{"compound": "RuNi2Si6", "space_group": "Immm", "method": "GGA-PBE", "softest optical mode frequency at q = 0 (negative if unstable) [1/cm]": 117.9}